With ωB97M-V//r2SCAN+rVV10, we obtain for the etch step *Ti + *OH + HF(g) → *Ti-F + H2O(g) (HF turning OH into H2O; once the site has reacted with 1 HF) on bare anatase TiO2(101) (in-plane supercell area: 1.16 nm2) (remark: not checked against measurements) an adsorption energy before reaction (negative if bound) of -0.75 eV, a ΔE_rxn (separated reactants → separated products) of -0.10 eV and a reaction energy before product desorption, relative to the separated reactants of -0.92 eV.
Calculations on the reaction SiMe2Cl2 → C2H5Cl2Si* + H* (by C-H scission; SiMe2Cl2 = dichlorodimethylsilane) on bare (0001) face of ruthenium (1.01 nm² slab cell, gas phase at 10 Pa) with transition-state theory on optB88-vdW//r2SCAN+rVV10 (remark: r2SCAN+rVV10 missed its lab check on sticking probabilities; assumes that the H is carried off) yield a log10 of the net turnover frequency in s⁻¹ at 150 °C, neglecting competing reactions of 1.6, a log10 of the net turnover frequency in s⁻¹ at 250 °C, neglecting competing reactions of 1.2, a log10 of the net turnover frequency in s⁻¹ at 350 °C, neglecting competing reactions of 1.0 and a log10 of the net turnover frequency in s⁻¹ at 450 °C, neglecting competing reactions of 0.9.